Compound & Space group & Case & Theory & Result \\
\hline
monoclinic ZrO₂ & P2₁/c, #14 & silicon-for-zirconium substitution adjacent to a silicon-for-zirconium substitution, C1-symmetric defect with net charge 0 & r²SCAN & mean Si–O distance (4 O neighbours) at the defect Si with the shorter distance to its nearest O, 72-site cell, 1 k-point 1.652 Å; average Si–O bond length over 3 neighbors, defect's Si with the longer nearest-O distance, 72-site supercell, single k-point 1.786 Å; net spin magnetic moment 0 Bohr magnetons \\
α-quartz GeO₂ & P3₁21, #152 & aluminum-for-germanium substitution adjacent to a silicon-for-germanium substitution, C1-symmetric defect with net charge -1 & RPBE at r2SCAN's lattice & average Si–O bond length over 4 bonds to the defect Si 1.643 Å; average Al–O bond length over 4 bonds to the defect Al 1.764 Å \\